Calculated properties

rutile SnO2 (space group P42/mnm), W on Sn's site, charge +2, atom: Sn with 6 O at 2.03 to 2.18 Å, 3.2 Å from the defect by HSE06 ΔSCF on r2SCAN geometries (remark: such values missed their lab check, which had only other elements) => ΔBE(Sn 3d) vs. defect-free bulk 1.02 eV